DFT results

formula & system & method & O–Si internuclear separation for the bond holding it to the surface before the recoil is applied [Å] & O-H interatomic distance within the group, before the kick [Å] & Q_Bader(group) before recoil [e] & net Bader charge of the kicked oxygen atom prior to recoil [e] & avg. Bader charge (bonded Si neighbors, pre-kick) [e] \\
\hline
α-cristobalite SiO2(101) with 2.4 OSiMe3 and 2.4 OH per nm² & recoil ejection of OH from the surface, kick along the outward normal to the group OH as a whole, which has 1 O-Si bond to the surface and whose O lies 4.38 Å below the highest atom, 1.63 nm² cell at 0 K & r2SCAN & 1.62 & 0.96 & -0.80 & -1.48 & 3.22 \\